DFT results

- InBrI₂ in Cm: r2SCAN+D3(BJ) energy of formation -0.94 eV per atom